Simulation summary

We ran SCAN on CsCl-type ruthenium monosilicide (+3.38% shear strain between [110] and [001]) and found that its DOS near EF (about ±0.2 eV) is 0.094 states/eV per atom, its strain energy per atom is 5.220 meV per atom and its shear stress component is 3.723 GPa.

We ran r2SCAN meta-GGA on Ti4AuAg (Cmmm) and found that its DOS near EF (about ±0.2 eV) is 0.515 states/eV per atom.

When CrSi2-type tantalum digermanide (at 5 GPa) is calculated with HSE06 hybrid DFT, the DOS near EF (about ±0.2 eV) is 0.305 states/eV per atom.

When CaPdRhP2 (I-4m2) (on the lattice of CaPdNiP2) is calculated with r2SCAN+SOC, the DOS near EF (about ±0.2 eV) is 0.451 states/eV per atom.

When MgSn5 (P-62m) (+0.75% uniaxial strain along [0001]) is calculated with DFT (PBEsol), the DOS near EF (about ±0.2 eV) is 0.497 states/eV per atom, the strain energy per atom is 0.401 meV per atom and the uniaxial stress σ (positive in tension) is 0.576 GPa.

When orthorhombic In4AlAs2Bi3 (Imm2, orthorhombic) is calculated with r2SCAN meta-GGA, the DOS near EF (about ±0.2 eV) is 0.036 states/eV per atom.

When tetragonal Zr4Al (I4/m, tetragonal) is calculated with HSE06 hybrid DFT, the DOS near EF (about ±0.2 eV) is 0.978 states/eV per atom, the G_Hill is 44.82 GPa, the Young's modulus E in the Hill approximation is 116.0 GPa, the single-crystal elastic constant C11 is 144.9 GPa, the single-crystal elastic constant C12 is 73.54 GPa and the single-crystal elastic constant C13 is 69.99 GPa.

We ran HSE12s+SOC on hcp indium (P63/mmc, hexagonal) and found that its DOS near EF (about ±0.2 eV) is 0.431 states/eV per atom and its average Fermi velocity is 15.08 10⁵ m/s.

When tetragonal TiAu2 (P4/nmm, tetragonal) is calculated with HISS, the DOS near EF (about ±0.2 eV) is 0.397 states/eV per atom.

When cubic NiAlP (F-43m, cubic) is calculated with HSE06 hybrid DFT, the DOS near EF (about ±0.2 eV) is 0.110 states/eV per atom, the G_Hill is 51.51 GPa, the Young's modulus E in the Hill approximation is 139.0 GPa, the single-crystal elastic constant C11 is 186.1 GPa, the single-crystal elastic constant C12 is 137.8 GPa and the single-crystal elastic constant C44 is 85.06 GPa.

When rhombohedral Ge3C (R-3m, rhombohedral) is calculated with HISS, the DOS near EF (about ±0.2 eV) is 0.046 states/eV per atom.

When rhombohedral Ta2InC (R3m, rhombohedral) (on the lattice of Hf2InC) is calculated with r2SCAN+rVV10, the DOS near EF (about ±0.2 eV) is 0.397 states/eV per atom and the average Fermi velocity is 4.884 10⁵ m/s.